First-principles data

When Y3BiS6 (space group P21/m) is calculated with Boltzmann equation in r2SCAN+rVV10, the share of the lattice thermal conductivity that is tunnelling between modes at 300 K by the Boltzmann equation in r2SCAN is 23.20 %, the ratio of the best direction's lattice thermal conductivity to the worst's at 300 K by the Boltzmann equation in r2SCAN is 2.81, the lattice thermal conductivity in its worst direction at 300 K by the Boltzmann equation in r2SCAN is 0.68 W/(m K), the mean width of the phonons, as a share of their frequency, at 300 K by the Boltzmann equation in r2SCAN is 4.35 % and the mean lattice thermal conductivity at 300 K by the Boltzmann equation in r2SCAN is 1.19 W/(m K).
We ran Boltzmann equation in r2SCAN+rVV10 on Ga2Te3 (space group Cc) and found that its share of the lattice thermal conductivity that is tunnelling between modes at 300 K by the Boltzmann equation in r2SCAN is 1.86 %, its ratio of the best direction's lattice thermal conductivity to the worst's at 300 K by the Boltzmann equation in r2SCAN is 1.44, its lattice thermal conductivity in its worst direction at 300 K by the Boltzmann equation in r2SCAN is 2.60 W/(m K), its mean width of the phonons, as a share of their frequency, at 300 K by the Boltzmann equation in r2SCAN is 1.07 % and its mean lattice thermal conductivity in r2SCAN with dispersion forces at 300 K is 3.24 W/(m K). As measured, Ga2Te3 (α, F-43m) has a thermal conductivity of 0.47 W/(m K) (300 K).
We ran Boltzmann equation in r2SCAN+rVV10 on RbMg4P3 (space group P4/mmm) and found that its share of the lattice thermal conductivity that is tunnelling between modes at 300 K by the Boltzmann equation in r2SCAN is 3.93 %, its ratio of the best direction's lattice thermal conductivity to the worst's at 300 K by the Boltzmann equation in r2SCAN is 4.38, its lattice thermal conductivity in its worst direction at 300 K by the Boltzmann equation in r2SCAN is 0.92 W/(m K), its mean width of the phonons, as a share of their frequency, at 300 K by the Boltzmann equation in r2SCAN is 1.91 % and its mean lattice thermal conductivity in r2SCAN with dispersion forces at 300 K is 3.01 W/(m K).
When Ruddlesden-Popper Ba2ZrO4 (space group I4/mmm) is calculated with Boltzmann equation in r2SCAN, the share of the lattice thermal conductivity that is tunnelling between modes at 300 K by the Boltzmann equation in r2SCAN is 8.31 %, the ratio of the best direction's lattice thermal conductivity to the worst's at 300 K by the Boltzmann equation in r2SCAN is 1.34, the lattice thermal conductivity in its worst direction at 300 K by the Boltzmann equation in r2SCAN is 2.95 W/(m K), the mean width of the phonons, as a share of their frequency, at 300 K by the Boltzmann equation in r2SCAN is 4.47 % and the mean lattice thermal conductivity at 300 K by the Boltzmann equation in r2SCAN is 3.61 W/(m K).